Crystal & Space group & Case & Functional & Calculated VBM–CBM gap [eV] \\
\hline
Ba3 O1 P2 Zn1 & P4/mmm, tetragonal & at 4.5 GPa & HSE06 & 0.98 \\